Computed values

compound  space group  case  functional  remark  result
TiSi2  Fddd  S bound to the Si vacancy  RPBE on rescaled r2SCAN geometries  not checked against measurements; the lowest interstitial has a host atom off its site, which may take a high barrier to reach  log₁₀ cv for 50% S trapping at 800 °C (cv in vacancies per host atom) -22.3
CoSi  P213  S trapped at a vacancy of Co  PBEsol on rescaled r2SCAN geometries  not checked against measurements; the small cell strains the interstitial, raising its energy  log₁₀ cv for 50% S trapping at 100 °C (cv in vacancies per host atom) -46.8; log₁₀ cv for 50% S trapping at 400 °C (cv in vacancies per host atom) -26.3; log₁₀ cv for 50% S trapping at 800 °C (cv in vacancies per host atom) -16.7